{"formula": "MnSb2Se4", "sg": "R-3m", "case": "(0001) surface", "xc": "r2SCAN+rVV10", "ionization potential [eV]": 5.04}